DFT results

Ni3V2O8 [Cmce] by r²SCAN+U => density 4.85 g/cm³, energy above competing phases -24 meV/atom; vs observed: density = 4.86 g/cm³ (powder, X-ray density, X-ray and neutron diffraction)
RbSb2Se4 [P-1] by r²SCAN+rVV10 => density 5.12 g/cm³, energy above competing phases -15 meV/atom, cohesive energy 3.05 eV/atom
Pt2Pu [Fd-3m] by DFT-r2SCAN => density 18.43 g/cm³, energy above competing phases -56 meV/atom, cohesive energy 5.89 eV/atom, states at Fermi level 0.90 per eV per atom
HfMoN2 [Pnma] by DFT-r2SCAN => density 11.59 g/cm³, energy above competing phases 17 meV/atom, cohesive energy 6.65 eV/atom, states at Fermi level 0.25 per eV per atom